Calculated properties

r²SCAN on r²SCAN+rVV10 geometries run on fluorinated monoclinic HfO2(001), with 7.6 bridging F per nm², B atom (bonded to 4 H and B; 1.8 Å above the adsorbate-free surface's top heavy atom) of intact adsorbed B2H6, coverage 0.95 per nm² (remark: one of several forms of this termination; the surface is metastable, as it has a lower form; at best metastable, as a reacted form is lower) finished: Bader charge of B (ground state) = 1.83 e, Bader charge of B (with the core hole, counting its charge) = -0.05 e, adsorbate's gain of Bader electrons with the core hole (which overstates the charge transfer) = 0.14
r²SCAN run on NbAl3 (space group I4/mmm), B migration by the interstitial mechanism, at the highest saddle for diffusion within the (001) plane, B next to 4 Al and 2 Nb finished: Bader charge of B = -2.39 e, Bader volume of B = 16.5 Å³
r²SCAN run on interstitially incorporated B in amorphous NbN, inserted into the largest voids, then relaxed, average over sites (remark: a learned potential made the glass) finished: Bader charge of B (at the easiest hop's saddle) = 0.56 e, Bader volume of B (at the easiest hop's saddle) = 7.0 Å³, magnetic moment of B (at the easiest hop's saddle) = 0 μB, distance from B to its nearest atom (at the easiest hop's saddle) = 1.47 Å
r²SCAN run on h-BN, O_N–Be_B, at the experimental lattice parameters, charge state 0 finished: Bader charge of B (one atom 3.6 Å from the defect's centre) = 2.22 e, Bader charge of N (one atom 3.7 Å from the defect's centre) = -2.22 e